Calculated properties

Q: What does rev-vdW-DF2 give for the reaction CCC* → C2* + C* on Ni(111) (remark: the surface itself rearranges)?
A: The length of the breaking C-C bond at the TS is 1.69 angstrom, the imaginary frequency of the transition state (magnitude, rigid slab) is 85 cm⁻¹, the Bader charge on the adsorbate in the transition state (net) is -1.25 e and the ZPVE correction to the forward barrier height is -0.04 eV.

Q: What does transition-state theory on rev-vdW-DF2//r2SCAN+rVV10 give for the reaction H(g) + NH2* → NH* + H2(g) (abstraction by a radical) at a surface Si atom on otherwise H-covered (0001) surface of 4H-SiC (a neighbouring Si bears H, 0.98 nm² cell) (remark: r2SCAN+rVV10 missed its lab check on barriers)?
A: The log10 of the reaction rate per free site in s⁻¹ from the gas at 1 Torr and 1100 °C is 3.8, the log10 of the reaction rate per free site in s⁻¹ from the gas at 1 Torr and 1350 °C is 4.0 and the log10 of the reaction rate per free site in s⁻¹ from the gas at 1 Torr and 1600 °C is 4.2.

Q: What does rev-vdW-DF2 give for the reaction SiH3N(CH3)2* → SiH2N(CH3)2* + H* on Si-terminated TaSi2(10-12) precovered with 7.9 Br per nm² (1.53 nm² cell) (remark: the layer has a lower arrangement that the search missed; the surface itself rearranges; the layer rearranges into a higher form than its reference, and a lower one may exist; may include a further rebuilding of the surface)?
A: The Si-H separation at the saddle point for the dissociating bond is 2.28 angstrom, the imaginary frequency of the transition state (magnitude, rigid slab) is 386 cm⁻¹, the Bader charge on the adsorbate in the transition state (net) is -0.48 e and the ZPVE correction to the forward barrier height is -0.07 eV.

Q: What does rev-vdW-DF2 give for the band of the symmetric C-H stretch of CH3 bonded to N (6 modes per cell) at the reacting site after the step O-H* + Hf(NMe2)4 → O-Hf(NMe2)3* + HNMe2 on Si<sub>0.5</sub>Ge<sub>0.5</sub>(100) with OH on the Si atom and H on the Ge atom of every dimer, alternating sides along the row (1.2 nm² cell) (remark: one random arrangement of the alloy; the product may have lower forms)?
A: The harmonic vibrational frequency (intensity-weighted average) is 2845 cm⁻¹.

Task: estimate the r2SCAN+rVV10//rev-vdW-DF2 result for the reaction SiH4* → SiH3* + H* on Si-terminated Mo3Si(110) precovered with 6.7 I per nm² (1.35 nm² cell) (remark: not checked against measurements; an adsorbed state may be short-lived).
Answer: reaction energy with each species adsorbed separately 0.34 eV

Task: estimate the HSE06 on r2SCAN geometries result for an O atom (bonded to 2 Ga and 1 Zn; to 1 Ga and 2 Zn without the defect; 2.52 Å from the defect) at an O vacancy with one H 2.9 Å away (charge -1; as H on metal; the missing O was bonded to 1 Ga and 3 Zn; the metals nearest to the vacant site are Zn at 1.7 Å, Ga at 1.7 Å, Zn at 1.7 Å, Zn at 2.6 Å and Zn at 2.9 Å) in amorphous In-Ga-Zn oxide (In:Ga:Zn = 1:3:6) (remark: such values missed their lab check; a learned potential made the glass; metals trap two of the electrons, and in HSE06 such forms are almost never as stable as charge +1).
Answer: ¹⁷O C_Q 5.62 MHz

Q: What does transition-state theory with Eckart tunneling on PW6B95-D3(BJ)//ωB97X-D3(BJ) give for the gas-phase silylation W((CH3)3CN)2(N(CH3)2)2 + Si2H6 → W((CH3)3CN)2(N(CH3)2)(SiH3) + SiH3N(CH3)2 (remark: not checked against measurements)?
A: The decadic logarithm of the reaction rate constant in cm³ per molecule per second at 100 °C in the high-pressure limit is -26.4, the decadic logarithm of the reaction rate constant in cm³ per molecule per second at 200 °C in the high-pressure limit is -24.3, the decadic logarithm of the reaction rate constant in cm³ per molecule per second at 300 °C in the high-pressure limit is -23.0 and the decadic logarithm of the reaction rate constant in cm³ per molecule per second at 400 °C in the high-pressure limit is -22.0.

Q: What does HSE06 on r2SCAN+rVV10 geometries give for CaO:Sr (rock salt, 4 Sr_Ca in 16 f.u.) (one quasi-random cell, stress-free, space group Fmm2) (remark: not checked against measurements)?
A: The calculated E<sub>gap</sub> is 5.1 eV.

Task: estimate the r2SCAN on HSE06 geometries result for the (Ta<sub>Zr</sub>–La<sub>Zr</sub>) defect complex in monoclinic zirconium oxide (charge -1, spin 1/2, about C1 symmetry, nucleus: Zr with 7 O at 2.05 to 2.27 Å, 3.41 Å from the atom with the most spin) (remark: hardly checked against measurements for such a metal; the isotropic part is numerically unsure by about 3 MHz; the isotropic part lacks core polarization; in a test radical the isotropic part was over 25% off the all-electron value).
Answer: ⁹¹Zr isotropic hyperfine coupling constant -10.7 MHz

Q: What does PBEsol on HSE06 geometries give for an O vacancy with added H (charge +3; 2.2 Å into the amorphous HfO2 from the SiO2/HfO2 interface nearest the channel's upper face; nearest its centre are H at 0.0 Å, O at 1.0 Å and O at 1.6 Å) in a stack of Si(001)/SiO<sub>2</sub>/HfO<sub>2</sub> structure with lanthanum incorporated in the gate dielectric (remark: atoms' shifts narrowly missed their lab check; one small model of the interface; includes a wider rearrangement of the stack; atoms move off their sites; the passivant doesn't stay bonded at the defect)?
A: The initial-state shift in the 1s binding energy of one oxygen atom caused by the defect centered 1.0 Å away is 1.22 eV, the initial-state shift in the 1s binding energy of one oxygen atom caused by the defect centered 1.6 Å away is 0.81 eV, the initial-state shift in the 1s binding energy of one oxygen atom caused by the defect centered 2.2 Å away is 0.47 eV, the initial-state shift in the 2p binding energy of one silicon atom caused by the defect centered 2.5 Å away is 0.52 eV, the defect-induced initial-state Hf 4f binding-energy shift for one atom 2.6 Å from the defect center (lower-valued of 2 site types at that distance) is 0.58 eV and the defect-induced Hf 4f core-level binding energy shift (initial-state approximation, single atom at 2.6 Å from the defect centre, higher-valued of 2 groups there) is 0.79 eV.

Task: estimate the r2SCAN + transition-state theory with r2SCAN vibrations result for Al6Re (Cmcm) (0.2 at.% excess Re) (remark: this method missed its lab check on diffusion in compounds; a lower path may exist).
Answer: E<sub>a</sub> of Al net-transport diffusivity (not tracer) at 300 °C, ∥ c 1.46 eV, base-10 logarithm of the net-transport diffusion coefficient of aluminum along [001], as distinct from its tracer value, in cm²/s at 100 °C -22.5, base-10 logarithm of the net-transport diffusion coefficient of aluminum along [001], as distinct from its tracer value, in cm²/s at 300 °C -15.5, base-10 logarithm of the net-transport diffusion coefficient of aluminum along [001], as distinct from its tracer value, in cm²/s at 400 °C -13.6, Arrhenius pre-exponential term for net Al transport diffusivity along [001], not tracer diffusivity 0.002 cm²/s and activation volume for net-transport (non-tracer) diffusion of Al along the c axis 0.89 atomic volumes

Q: What does rev-vdW-DF2 give for C<sub>2</sub>H<sub>6</sub>(ads) → 2 CH<sub>3</sub>(ads) on RuAl(110) with Al/Ru termination (remark: not checked against measurements)?
A: The reaction energy with each species adsorbed separately is 0.17 eV.